Calculated properties

Au5AgTi4 in Cmmm, #65
functional: PBEsol
remark: doubtful: the cell and its end members may not have kept one structure
ΔH_mix relative to Ti2Au3 (I4/mmm) and Ti2Ag3 (I4/mmm): -5.792 meV/atom

Ti4Ag5Au in Amm2
functional: r2SCAN
remark: doubtful: the cell and its end members may not have kept one structure
ΔH_mix relative to Ti2Au3 (I4/mmm) and Ti2Ag3 (I4/mmm): -5.078 meV/atom